Computed values

Task: estimate the r²SCAN ΔSCF on r²SCAN+rVV10 geometries result for an F atom (bonded to 2 Hf of the surface) of reacted XeF2 (split into Xe (with no bond to the surface) and 2 × F (on Hf)) on HfO2(-111) (monoclinic, hydroxylated, 2.3 terminal OH + 2.3 bridging OH + 2.3 H2O per nm²) (coverage 0.76 per nm²) (remark: not checked against measurements; other products may be lower).
Answer: core-level F 1s binding-energy shift (relative to F bonded to Xe in gaseous XeF2) -1.76 eV, initial-state part of the F 1s shift (relative to F bonded to Xe in gaseous XeF2) -0.79 eV and final-state (screening) part of the F 1s shift (relative to F bonded to Xe in gaseous XeF2) -0.97 eV